DFT results

| compound | space group | case | method | substitutional energy [eV] |
|---|---|---|---|---|
| Al2Ru | I4/mmm, tetragonal | point defect Pd(Al), substitution level 1/18 | SevenNet-0 (machine-learned potential) | 0.36 |